First-principles data

We ran binary-encounter-Bethe (BEB) theory on Hartree-Fock orbitals with an ωB97M-V threshold on gaseous Ni(C2H4) (name: (ethylene)nickel) (remark: not checked against measurements; its ionization threshold is unsure) and found that its Maxwellian-averaged ionization rate coefficient at an electron temperature of 2 eV is 8.5e-16 m³/s, its Maxwellian-averaged ionization rate coefficient at an electron temperature of 3 eV is 4e-15 m³/s, its Maxwellian-averaged ionization rate coefficient at an electron temperature of 5 eV is 1.8e-14 m³/s and its Maxwellian-averaged ionization rate coefficient at an electron temperature of 10 eV is 7.1e-14 m³/s.